{"compound": "AlNdGe", "space_group": "I4_1md, tetragonal", "method": "r2SCAN+D4", "energy of formation [eV per atom]": -0.8}
{"compound": "Heusler SnZrPd2", "method": "r2SCAN0", "energy of formation [eV per atom]": -0.9}
{"compound": "W10O29", "space_group": "P2/m", "method": "revPBE+D3", "remark": "D3 may have made this false", "energy of formation [eV per atom]": -2.0, "lab value": "formation enthalpy = -16200 kJ/mol for W20O58, or -2.15 eV/atom (monoclinic)"}
{"compound": "FePS3", "space_group": "C2/m", "method": "r2SCAN+rVV10", "energy of formation [eV per atom]": -0.4}
{"compound": "Zn2GeO4", "space_group": "R-3, rhombohedral", "method": "PBE", "energy of formation [eV per atom]": -1.5}
{"compound": "L12 TaRh3", "space_group": "Pm-3m", "method": "BLYP", "energy of formation [eV per atom]": -0.6}
{"compound": "1T-VSe2", "method": "vdW-DF2", "energy of formation [eV per atom]": -0.6}
{"compound": "ZnCo2O4", "space_group": "Fd-3m", "method": "rVV10", "energy of formation [eV per atom]": -1.4}